Computed values

BBeF2O4P (Fdd2, orthorhombic) by r2SCAN0 -> calculated Eg^dir 9.95 eV, crystallographic density Dx 2.53 g/cm^3, formation energy with respect to competing phases 74 meV per atom
Ga3N5W (Pca21, orthorhombic) by r²SCAN -> mean atomic volume 10.8 A^3/atom
BiRh3S6 (R-3m, rhombohedral) by r2SCAN+rVV10 -> magnetic moment per atom 0.00 μB/atom
magnesium cyanamide (MgCN2) (I-42d, tetragonal) by r2SCAN+rVV10 -> compression modulus 60 GPa
Li2MnN2 (Ibam, orthorhombic), double counting: fixed, bands: r2scan, kelvin: 600 by r2SCAN+DMFT at 600 K with a fixed double counting -> magnetic-ion share of the DMFT DOS at the gap edge where that share is smaller (0 if gapless or if a wide band sets the gap) 0.00 %
Bi2FeTe5Zn (P2/c, monoclinic) by r2SCAN+rVV10 -> magnetic moment per atom 0.00 μB/atom
IrO6Rb2Th (Fm-3m, cubic) by HSE06 -> magnetic moment per atom 0.00 μB/atom
N4SiZr2 (Pnma, orthorhombic) by r²SCAN -> mean atomic volume 11.6 A^3/atom
Fr2PtSb2 (Cmcm, orthorhombic) by r²SCAN -> calculated band gap 0.95 eV
chalcopyrite copper gallium diselenide (I-42d, tetragonal) by r²SCAN -> G 32 GPa, elastic modulus (E) 84 GPa
Al12Mo (Im-3, cubic), (111) face by r²SCAN -> E_surf 1.30 J m⁻²
AgNa2O4Si (P4/nmm, tetragonal) by HSE06 -> calculated band gap 1.85 eV